Zr3C2N (P-3m1), spin-orbit: if heavy by DFT-r2SCAN => resistivity at 300 K of a square wire 8 nm wide in r2SCAN, with any correction for spin-orbit coupling 28.0 μΩ cm
YB2C3 (Cmmm), spin-orbit: if heavy by DFT-r2SCAN => resistivity at 300 K of a square wire 8 nm wide in r2SCAN, with any correction for spin-orbit coupling 31.3 μΩ cm